{"compound": "Mg2SeS", "space_group": "P3m1", "method": "DFT (r2SCAN)", "√⟨u²⟩ per Cartesian component for Mg at 0 K [Å]": 0.060, "√⟨u²⟩ per Cartesian component for Se at 0 K [Å]": 0.046, "√⟨u²⟩ per Cartesian component for S at 0 K [Å]": 0.055}
{"compound": "Ba3Sc2S6", "space_group": "I4/mmm", "method": "r2SCAN+rVV10", "√⟨u²⟩ per Cartesian component for Ba at 0 K [Å]": 0.041, "√⟨u²⟩ per Cartesian component for Sc at 0 K [Å]": 0.045, "√⟨u²⟩ per Cartesian component for S at 0 K [Å]": 0.059}
{"compound": "Ba4LaMn3O12", "space_group": "R-3m", "method": "r2SCAN+U", "√⟨u²⟩ per Cartesian component for Ba at 0 K [Å]": 0.039, "√⟨u²⟩ per Cartesian component for La at 0 K [Å]": 0.033, "√⟨u²⟩ per Cartesian component for Mn at 0 K [Å]": 0.037, "√⟨u²⟩ per Cartesian component for O at 0 K [Å]": 0.064}
{"compound": "BaRuCl6", "space_group": "C2/c", "method": "r2SCAN+rVV10", "√⟨u²⟩ per Cartesian component for Ba at 0 K [Å]": 0.044, "√⟨u²⟩ per Cartesian component for Ru at 0 K [Å]": 0.041, "√⟨u²⟩ per Cartesian component for Cl at 0 K [Å]": 0.062}
{"compound": "CaNiGe2", "space_group": "Cmcm", "method": "DFT (r2SCAN)", "√⟨u²⟩ per Cartesian component for Ca at 0 K [Å]": 0.052, "√⟨u²⟩ per Cartesian component for Ni at 0 K [Å]": 0.044, "√⟨u²⟩ per Cartesian component for Ge at 0 K [Å]": 0.043}
{"compound": "CuCd2GaTe4", "space_group": "I-42m", "method": "r2SCAN+rVV10", "√⟨u²⟩ per Cartesian component for Cu at 0 K [Å]": 0.054, "√⟨u²⟩ per Cartesian component for Cd at 0 K [Å]": 0.047, "√⟨u²⟩ per Cartesian component for Ga at 0 K [Å]": 0.047, "√⟨u²⟩ per Cartesian component for Te at 0 K [Å]": 0.041}
{"compound": "ordered GeSe0.5S0.5", "space_group": "P21/m", "method": "r2SCAN+rVV10", "√⟨u²⟩ per Cartesian component for Ge at 0 K [Å]": 0.048, "√⟨u²⟩ per Cartesian component for Se at 0 K [Å]": 0.046, "√⟨u²⟩ per Cartesian component for S at 0 K [Å]": 0.055}
{"compound": "CaZn2", "space_group": "Imma", "method": "DFT (r2SCAN)", "√⟨u²⟩ per Cartesian component for Ca at 0 K [Å]": 0.055, "√⟨u²⟩ per Cartesian component for Zn at 0 K [Å]": 0.050}
{"compound": "horváthite-(Y) (NaY(CO3)F2)", "method": "DFT (r2SCAN)", "√⟨u²⟩ per Cartesian component for Na at 0 K [Å]": 0.069, "√⟨u²⟩ per Cartesian component for Y at 0 K [Å]": 0.036, "√⟨u²⟩ per Cartesian component for C at 0 K [Å]": 0.054, "√⟨u²⟩ per Cartesian component for O at 0 K [Å]": 0.069, "√⟨u²⟩ per Cartesian component for F at 0 K [Å]": 0.063}
{"compound": "Gd5V2O12", "space_group": "C2", "method": "r2SCAN+U", "√⟨u²⟩ per Cartesian component for Gd at 0 K [Å]": 0.030, "√⟨u²⟩ per Cartesian component for V at 0 K [Å]": 0.038, "√⟨u²⟩ per Cartesian component for O at 0 K [Å]": 0.055}
{"compound": "LaMg2Ni9", "space_group": "R-3m", "method": "DFT (r2SCAN)", "√⟨u²⟩ per Cartesian component for La at 0 K [Å]": 0.035, "√⟨u²⟩ per Cartesian component for Mg at 0 K [Å]": 0.057, "√⟨u²⟩ per Cartesian component for Ni at 0 K [Å]": 0.042}
{"compound": "FeNi5", "space_group": "Cmmm", "method": "DFT (r2SCAN)", "√⟨u²⟩ per Cartesian component for Fe at 0 K [Å]": 0.039, "√⟨u²⟩ per Cartesian component for Ni at 0 K [Å]": 0.039}